First-principles data

crystal, space group, system, functional, remark, result
BaSrPtSi, -, "(11-20) surface slab, about 11 Å thick, orientation given in the ordered crystal's axes, with lanthanum in place of the outermost barium", HISS+SOC, -, density of states N(E) averaged over approximately E_F ± 0.2 eV 0.578 states/eV per atom
TaWSe3Te, Imm2, "neutral Te-on-Se antisite (site 2 of 3), 24-atom cell, from the pure elements", rVV10, -, defect formation enthalpy ΔH_f 0.71 eV
CaAu2GaAl, P4/nmm, "neutral aluminum vacancy defect (VAl), 30 atoms per supercell", r2SCAN+D3(BJ), -, density of states N(E) averaged over approximately E_F ± 0.4 eV 0.410 states/eV per atom
YAsSe, Pnma, "(010) surface, 7.7 Å film", mTASK, -, ionization potential 4.81 eV
Ca2MgAsSb, Cmc21, -, r2SCAN meta-GGA, -, CBM effective mass 0.34 m₀
Ca4AuAgN2, Pm, -, sX-LDA, -, calculated HOMO-LUMO gap 0.000 eV
HfTi2C2N, P3m1, "(11-20)-oriented surface, film 4.7 angstroms in thickness", HSE06 hybrid DFT, doubtful: it includes the strain energy of another functional's geometry, specific surface energy 3.82 J m-2
BaWN3, C2/m, "phosphorus on the nitrogen site (PN) (next to 1 N), 1 of 18 replaced", evGW0@r2SCAN, -, calculated widest band gap in the vicinity of the Fermi level 2.016 eV; calculated HOMO-LUMO gap 2.016 eV
BaFeSi3, -, "(100) film, about 8 Å thick (on the ordered crystal's own axes), with Cu for the outermost Fe", HSE06 hybrid DFT, -, calculated band gap 0.00 eV
K2AgCoH6, P-3m1, "neutral interstitial potassium (K(i)), supercell size: 30 atoms, reference: pure elements", HSE06 hybrid DFT, doubtful: it includes the strain energy of another functional's geometry, defect formation enthalpy ΔH_f 1.86 eV
Sc6O5, C2/m, -, DFT-LDA, doubtful: it includes the strain energy of another functional's geometry, formation energy from the elements -3.11 eV/atom
UCaO4, R-3m, "neutral calcium vacancy defect (VCa), 24 atoms per supercell", TASK, -, M_tot per cell 1.998 μB; maximum spin magnetic moment on a single atom 0.273 μB
Mg2Cu3Zn, P63/mmc, "neutral antisite zinc on the magnesium sublattice (ZnMg), 36 atoms per supercell", GGA-PBEsol, -, density of states N(E) averaged over approximately E_F ± 0.4 eV 0.344 states/eV per atom
Pd2Au3In2, -, "(100) surface slab, about 9 Å thick, orientation given in the ordered crystal's axes, with copper in place of the outermost palladium", r2SCAN meta-GGA, doubtful, density of states N(E) averaged over approximately E_F ± 0.2 eV 0.454 states/eV per atom
Ti3PdNi3P4, Pm, -, optPBE-vdW, -, density of states N(E) averaged over approximately E_F ± 0.4 eV 0.473 states/eV per atom
La2ZnCrO6, R-3, -, r2SCAN meta-GGA, -, maximum spin magnetic moment on a single atom 1.828 μB
CoCuIn, Cmcm, "tin on the indium site (SnIn), 1 of 8 replaced", HSE06 hybrid DFT, -, density of states N(E) averaged over approximately E_F ± 0.4 eV 0.272 states/eV per atom; M_tot per cell 0.013 μB; maximum spin magnetic moment on a single atom 1.954 μB
HfTiTe4, P2/m, "indium on the hafnium site (InHf), 1 of 4 replaced", optB88-vdW, -, ΔE_sub 2.57 eV
VS2, Cmce, "nanosheet, layer count 1", r2SCAN+D3(BJ), -, cleavage energy E_cl 0.42 J m-2
Ca2PtO4, Cmmm, "neutral calcium vacancy defect (VCa), 28 atoms per supercell", r2SCAN+D3(BJ), -, M_tot per cell 1.925 μB; maximum spin magnetic moment on a single atom 0.189 μB
NbMnPt14, P4/mmm, "neutral platinum vacancy defect (VPt) (site 5 of 5), 32 atoms per supercell", r2SCAN meta-GGA, doubtful, M_tot per cell 8.761 μB
SrTe2, I4/mcm, -, r2SCAN meta-GGA, -, mean atomic volume 35.2 A^3/atom
In5AlAs6, P31m, "neutral arsenic vacancy defect (VAs) (site 3 of 3), 36 atoms per supercell", HSE06 hybrid DFT, -, calculated widest band gap in the vicinity of the Fermi level 0.685 eV; calculated HOMO-LUMO gap 0.000 eV
HfTi4Se8Te2, P-3m1, "Zr substituting for Ti (site 1 of 2), 1 in 12", r2SCAN+D3(BJ), -, ΔE_sub -0.77 eV
CsRhSe2, P-3m1, -, rev-vdW-DF2, -, direction-averaged hole mass m_h (harmonic mean) 1.218 m₀
Ti3Ru2Sn3, P-62m, "(10-10)-oriented surface, film 12.6 angstroms in thickness", r2SCAN meta-GGA, -, specific surface energy 1.70 J m-2
Mg3Y3RhAgCu, P3, "neutral nitrogen interstitial defect (N(i)), supercell size: 27 atoms, reference: pure elements", BLYP, doubtful: it includes the strain energy of another functional's geometry, defect formation enthalpy ΔH_f -2.06 eV
Ti3Sb, Pm-3m, -, GGA-PBEsol, -, formation energy from the elements -0.39 eV/atom
Sn2O3, C2/m, "nanosheet, layer count 1", HISS, -, calculated band gap 3.16 eV
InGa4PAs4, Imm2, -, r2SCAN meta-GGA, -, unit cell dimension a 4.033 Å; unit cell dimension b 4.033 Å; length of lattice vector c 28.64 Å; density 5.165 g/cm^3; mean nearest-neighbour distance 2.454 Å; shortest interatomic distance 2.404 Å
SnVPtS6, Cm, -, rev-vdW-DF2, -, maximum spin magnetic moment on a single atom 1.080 μB
MgCd4S5, Cm, "chlorine on the sulfur site (ClS) (site 2 of 5), 1 of 15 replaced", WC, doubtful, M_tot per cell 0.225 μB; maximum spin magnetic moment on a single atom 0.019 μB